First-principles data

(0001) Mg2NbRh3 surface (P-3m1), terminated by a half layer of Rh over Mg / r²SCAN / surface energy σ: 1.81 J/m²